1. the reaction Zr(MeCp)* → Zr* + (MeCp)* on Al-terminated D023-ZrAl3(110): optB88-vdW//rev-vdW-DF2 (remark: this method puts whole depositions too far uphill) energy change of the surface reaction, each species adsorbed on its own 1.94 eV
2. SiH3N(CH3)2(ads) → SiH2N(CH3)2(ads) + H(ads) on Ti5Si3(0001) with mixed Si/Ti termination: RPBE//rev-vdW-DF2 (remark: not checked against measurements; the program warned about an electronic state) energy change of the surface reaction, each species adsorbed on its own -1.10 eV
3. dissociation of adsorbed Si3H8 into SiH3SiHSiH3* and H* on the Ni/Si-terminated (111) surface of NiSi at an EtCp precoverage of 1.9 nm⁻², slab area 1.54 × 10⁻¹⁴ cm² per cell: rev-vdW-DF2 (remark: not checked against measurements) energy change of the surface reaction, each species adsorbed on its own -1.31 eV
4. the reaction HCOOH* → HCO* + OH* on Rh(111) precovered with 3.0 CH2CHCH2 per nm², 1.01 nm² cell: rev-vdW-DF2 (remark: not checked against measurements) energy change of the surface reaction, each species adsorbed on its own -0.16 eV
5. α-AlF3(01-12) with one extra AlF3 formula unit, ligand transfer F* + Ga(NMe2)3 → NMe2* + GaF(NMe2)2, which hands NMe2 to the added Al atom (originally bonded to 5 F), periodic surface cell, 1.92 nm² in area: RPBE//r2SCAN+rVV10 (remark: not checked against measurements; the product has a lower form) reaction energy from the separated reactants to the separated products 0.24 eV, energy to desorb the gaseous product 0.86 eV
6. GeSe2 with an amorphous structure, reaction Ge-Se + NH3 → Ge-NH2 + H-Se of one molecule with one Ge-Se bond, at one 2.4 Å bond picked for a low product, with the attacked Ge bonded to 4 Se, and the leaving Se to 1 Se and 1 Ge at an angle of 108° to the bond: PBE0-D3(BJ) on r2SCAN+rVV10 geometries (remark: the same calculation in r2SCAN+rVV10 missed its lab check on reaction energies; a learned potential made the glass) net reaction energy E_rxn (reference: molecule in vacuum and empty glass matrix, negative values favorable) 0.00 eV
7. elementary step Al(C2H5)2* → Al(C2H5)* + C2H5* on RuAl(110) with mixed Al/Ru termination: optB88-vdW//rev-vdW-DF2 (remark: this method puts whole depositions too far uphill) energy change of the surface reaction, each species adsorbed on its own -0.21 eV
8. reaction AlH2(Me-amd)* → AlH(Me-amd)* + H* on Al/Cu-terminated η2-CuAl(001) (axes b < c < a), Me-amd: N,N'-dimethylacetamidinate: rev-vdW-DF2 (remark: this method puts whole depositions too far uphill) energy change of the surface reaction, each species adsorbed on its own -0.20 eV
9. surface decomposition of CH3C(O)CHC(CH2)O* to CH3CCHC(CH2)O* + O* on the Al termination of NiAl(100): optB88-vdW//rev-vdW-DF2 (remark: not checked against measurements) energy change of the surface reaction, each species adsorbed on its own -0.47 eV
10. Ge(100)-(2×1), with one H on each dimer atom, etch step (*Ge)GeH3 + *Ge-H → *Ge + *Ge + GeH4(g) (GeH4 leaving, with a neighbour's H; once the site has reacted with 2 H2), 1.28 nm² cell: RPBE//r2SCAN+rVV10 (remark: not checked against measurements; the atom is taken from another neighbour than the equation's) reaction energy (to the separated products, at the best site found) 0.20 eV
11. fluorine-passivated α-Al2O3(0001) with 10.2 fluorine atoms per nm², ligand transfer F* + Al(CH3)3 → CH3* + AlF(CH3)2, which hands CH3 to a top Al atom (originally bonded to 2 O and 2 F; already with 1 CH3 in place of as many F), periodic surface cell, 1.37 nm² in area: rev-vdW-DF2//r2SCAN+rVV10 (remark: not checked against measurements; the ligand ends on another atom; the starting surface has a lower form) reaction energy from the separated reactants to the separated products -0.44 eV
12. clean Si(001)-(2×1) apart from the reaction site, reaction Si2H5* → SiH(SiH3)* + H* (decomposition of an adsorbed fragment; the group's H moves to a surface Si atom that is two bonds from its site, and its Si atom bonds to a surface Si atom that is two bonds from its site) at the two atoms of one dimer (Si-Si2H5 and Si-H), slab model with a 2.36 nm² lateral cell: HSE06-D3(BJ)//r2SCAN+rVV10 (remark: not checked against measurements; a bare dimer is flat rather than buckled in some state; its electronic state is in doubt; other bonds change too; the reference surface relaxed to a lower form) ΔrE -0.44 eV
13. the reaction SiHI2* → SiI2* + H* on Si-terminated Mo3Si(110) precovered with 14.8 F per nm², 1.35 nm² cell: RPBE//rev-vdW-DF2 (remark: not checked against measurements; the surface itself rearranges; the layer rearranges into a higher form than its reference, and a lower one may exist; the layer rearranges into a lower form than its reference; the layer has a lower arrangement that the search missed; may include a further rebuilding of the surface) energy change of the surface reaction, each species adsorbed on its own -0.42 eV
14. surface decomposition of AlHCl* to AlH* + Cl* on the Al termination of Ni2Al3(10-11): rev-vdW-DF2 (remark: this method puts whole depositions too far uphill) energy change of the surface reaction, each species adsorbed on its own -0.32 eV
15. the reaction cyclo[C(CH3)(NCH3)N(CH3)SiH]* → SiHN(C(CH3)(NCH3))(CH3)* on Ni(111): r2SCAN+rVV10//rev-vdW-DF2 (remark: not checked against measurements) energy change of the surface reaction, each species adsorbed on its own -0.78 eV
16. surface decomposition of MoO2Br* to MoOBr* + O* on the Si termination of Mo5Si3(110): rev-vdW-DF2 (remark: this method puts whole depositions too far uphill) energy change of the surface reaction, each species adsorbed on its own -0.38 eV